r2SCAN+rVV10 run on SrPdBi (Pnma) finished: elastic constant C11 = 85.8 GPa, elastic constant C12 = 34.8 GPa, elastic constant C13 = 42.5 GPa, elastic constant C22 = 114 GPa, elastic constant C23 = 57.8 GPa, elastic constant C33 = 100 GPa
r2SCAN meta-GGA run on Ag6(PF6)F6 (R-3) (remark: elastically unstable) finished: elastic constant C15 = 1.4 GPa
r2SCAN meta-GGA run on SrGe2 (Pnma) finished: elastic constant C44 = 23.6 GPa, elastic constant C55 = 27.7 GPa, elastic constant C66 = 25.9 GPa
r2SCAN+rVV10 run on Mg3MnTe4 (P-4m2) finished: elastic constant C11 = 60.1 GPa, elastic constant C12 = 23.9 GPa, elastic constant C13 = 34.4 GPa, elastic constant C33 = 49.9 GPa, elastic constant C44 = 18.1 GPa, elastic constant C66 = 7.7 GPa
r2SCAN meta-GGA run on ordered ScMg0.2Zn0.8 (P4/mmm) finished: elastic constant C11 = 109 GPa, elastic constant C12 = 52.4 GPa, elastic constant C13 = 62.0 GPa, elastic constant C33 = 78.9 GPa, elastic constant C44 = 71.1 GPa, elastic constant C66 = 58.8 GPa
r2SCAN meta-GGA run on ScGaO3 (C2/c) finished: elastic constant C46 = 12.3 GPa
r2SCAN+U run on ScW4O12 (C2/m) finished: elastic constant C11 = 305 GPa, elastic constant C12 = 49.6 GPa, elastic constant C13 = 128 GPa, elastic constant C22 = 375 GPa, elastic constant C23 = 32.7 GPa, elastic constant C33 = 304 GPa
r2SCAN+U run on ZnNi9O10 (P-1) finished: elastic constant C45 = 2.4 GPa, elastic constant C46 = 9.3 GPa, elastic constant C56 = -4.5 GPa